First-principles data

- titanium(IV) selenide (TiSe₂) (#186): r2SCAN+rVV10 density of states N(E) averaged over approximately EF ± 0.2 eV 0.269 states/eV per atom
- Pt-Pd compound Pt₃Pd₅ (#166): DFT (LDA) density of states N(E) averaged over approximately EF ± 0.2 eV 2.071 states/eV per atom
- Si₂TiS₃Se₃ (#156): r2SCAN+D3(BJ) density of states N(E) averaged over approximately EF ± 0.2 eV 0.083 states/eV per atom
- Au-Cu-Co-Sn compound AuCuCoSn (#156), under an applied pressure of 10 GPa: hybrid DFT (HSE06) density of states N(E) averaged over approximately EF ± 0.2 eV 0.261 states/eV per atom, avg. Fermi velocity vF 6.692 10⁵ m/s